cubic In2O3, Al atom occupying an In lattice site (Al_{In}), charge +1, spin 1/2, on the In site with 6 O at a mean 2.19 Å, about C2 symmetry, nucleus: In with 6 O at 2.12 to 2.34 Å, 2.34 Å from the atom with the most spin, mean of 2 alike | HSE06 | indium-115 quadrupole coupling constant eQV_zz/h 218 MHz | nuclear quadrupole coupling asymmetry η 0.49 | Voronoi atomic spin population ρ -0.004 electrons | PAW-sphere s spin population of the atom -0.002 electrons | integrated p spin density inside the atomic PAW sphere -0.003 electrons
InGaZnO4 in P2/m, N on O's site next to N on O's site, Ga and Zn ordered in rows, charge +3, spin 1/2, on the O site with 2 Ga and 2 Zn at a mean 1.99 Å and the O site with 1 Ga and 3 In at a mean 2.15 Å, about Cs symmetry, nucleus: In with 5 O at 2.09 to 2.19 Å, 2.96 Å from the atom with the most spin, mean of 2 alike | DD-PBE0 on HSE06 geometries | indium-115 quadrupole coupling constant eQV_zz/h 255 MHz | Voronoi atomic spin population ρ 0.005 electrons